Computed values

SrAg2PbS4 (I-42m), +1.5% uniaxial strain along [100]
functional: WC
remark: without LO-TO splitting
ω_max(Γ): 316 cm-1

tetragonal Ta2W2Cu (I4/mmm, No. 139)
functional: HSE06
formation energy from the elements: 0.08 eV atom⁻¹

tetragonal Mn2AuGe (P4/mmm, No. 123)
functional: r²SCAN
magnetization M: 2.06 Bohr magnetons per atom

hexagonal N (P63/mmc, No. 194), +1.5% [11-20] uniaxial strain
functional: BEEF-vdW
lowest optical phonon frequency at Γ (imaginary shown as negative): -50.58 cm-1